rhombohedral Sb₂Te₃ (space group R3̄m) | vdW-DF-cx | magnetization M: 0.00 μB/atom
Ac₄GeTe₃ (space group Cmmm), (201) face | r2SCAN meta-GGA | workfunction: 2.57 eV
copper beryllium selenide (Cu₃BeSe₄) (space group I4̄2m) | r2SCAN meta-GGA | rigidity modulus: 21 GPa | elastic modulus: 58 GPa
Sr₄Al₂O₆(O₂) (space group P2₁/c) | r2SCAN meta-GGA | rigidity modulus: 34 GPa | elastic modulus: 90 GPa
Ag₂₄Sb₇PS₃₂ (space group Cm) | a learned potential, harmonic, on a structure that the potential relaxed and DFT didn't | lowest Γ-point optical phonon frequency from a machine-learned potential (negative if imaginary): 12 1/cm | highest zone-centre mode wavenumber from an ML force field neglecting LO/TO splitting: 548 1/cm | MLIP-predicted frequency of the softest cell-doubling mode (negative for an unstable mode): 10 1/cm | imaginary soft-mode frequency from an ML potential (most negative value, 0 if none): 0 1/cm | highest phonon wavenumber calculated with a machine-learning force field: 551 1/cm | ⟨ωph⟩ (ML potential): 175 1/cm
potassium gallium germanide (KGa₃Ge) (space group I4mm) | r2SCAN+rVV10 | density ρ: 5.00 g/cm3 | crystal binding energy relative to isolated atoms: 3.01 eV per atom | density of states at the Fermi energy: 0.193 per eV per atom
GaAl2As3 (space group Cc) | r2SCAN+rVV10 | mean atomic volume: 22.6 Å^3/atom
barium iron niobium oxide (Ba₂FeNbO₆) (space group Fm3̄m) | r2SCANh | mean atomic volume: 13.2 Å^3/atom
C54 TiGe₂ (space group Fddd), (311) face | r2SCAN meta-GGA | γ_surf: 1.32 J/m^2
Mg₃Te₂Se (space group Cc) | HSE06 hybrid DFT | calculated band-gap energy: 3.20 eV
ordered In₀.₇₅Ga₁.₂₅O₃ (space group Cm) | r2SCAN meta-GGA | density ρ: 6.19 g/cm3 | energy above the convex hull of competing phases: 17 meV atom⁻¹ | crystal binding energy relative to isolated atoms: 4.76 eV per atom
ThZn3Ga (space group I4mm) | r2SCAN meta-GGA | mean atomic volume: 18.6 Å^3/atom